DFT results

compound & symmetry & case & functional & result \\
\hline
TaNb6Mo2 (100) surface & C2/m & thickness t = 9.7 Å & WC & density of states within about 0.2 eV of the Fermi energy 1.006 states/eV per atom \\
Sc3RhAl3Sn2 & - & film, in (10-10) orientation,, thickness ≈ 12 Å, indices referred to the ordered cell & DFT-HSE06 & density of states within about 0.2 eV of the Fermi energy 0.341 states/eV per atom \\
ScTi3 (001) surface & Pmmn & thickness t = 10.4 Å & DFT-HSE06 & density of states within about 0.2 eV of the Fermi energy 0.962 states/eV per atom \\
BaRh2In & P63/mmc & - & optB88-vdW & density of states within about 0.2 eV of the Fermi energy 0.745 states/eV per atom \\
Hf2Sb & I4/mmm & - & HSEsol & density of states within about 0.2 eV of the Fermi energy 0.666 states/eV per atom; average v_F 3.519 10⁵ m/s \\
Hf3RuPd2 & P4/mmm & (110) surface, 6.8 Å film & DFT-PBEsol & density of states within about 0.2 eV of the Fermi energy 0.806 states/eV per atom \\
Au2In & I4/mcm & - & DFT-HSE06 & density of states within about 0.2 eV of the Fermi energy 0.239 states/eV per atom \\
Ti2RuNi2Al5 (101) surface & P4/mmm & thickness t = 8.6 Å & r2SCAN+rVV10 & density of states within about 0.2 eV of the Fermi energy 0.705 states/eV per atom \\